First-principles data

Formula & Symmetry & System & Theory & Remark & Result \\
\hline
rutile VO2 & - & +1.12% shear deformation between [110] and [001] & DFT (r2SCAN) & - & magnetic moment 0.33 μ_B/atom \\
Ge2Sb4SeTe7 & Pm & - & DFT-LDA & - & V/N 29.5 Å³ per atom \\
ordered In0.5Al0.5P0.5As0.5 & P3m1, no. 156 & - & DFT (PBEsol) & - & polycrystalline shear modulus in the Voigt-Reuss-Hill approximation 33.60 GPa; Hill Young's modulus E_H 86.63 GPa; elastic stiffness coefficient c11 115.9 GPa; elastic stiffness coefficient c12 48.35 GPa; elastic stiffness coefficient c13 36.97 GPa \\
CaGeTe2 & P4/mmm, no. 123 & - & GLLB-SC & - & effective mass of electrons 0.12 mₑ \\
TaBa2GeO6 & P4/mmm, no. 123 & - & hybrid DFT (HSE06) & - & density of electronic states g(E) within roughly 0.2 eV on either side of the Fermi level 0.065 states/eV per atom; polycrystalline shear modulus in the Voigt-Reuss-Hill approximation 89.28 GPa; Hill Young's modulus E_H 214.8 GPa; elastic stiffness coefficient c11 309.0 GPa; elastic stiffness coefficient c12 92.58 GPa; elastic stiffness coefficient c13 63.40 GPa \\
ordered AlAs0.75Sb0.25 & P-4m2, no. 115 & - & PET-OMAD-S (machine-learned potential) & - & polycrystalline shear modulus in the Voigt-Reuss-Hill approximation 33.27 GPa; Hill Young's modulus E_H 84.52 GPa; elastic stiffness coefficient c11 110.4 GPa; elastic stiffness coefficient c12 26.66 GPa; elastic stiffness coefficient c13 46.68 GPa; elastic stiffness coefficient c33 91.28 GPa \\
BaAu2VSe4 & I222 & no spin & DFT (r2SCAN) & doubtful: it includes the strain energy of another functional's geometry & energy relative to the ferromagnetically initialized configuration 412.4 meV per V atom \\
RuMoSi & P-6m2, no. 187 & - & DFT (r2SCAN) & - & Debye temperature from elastic constants 451.3 K \\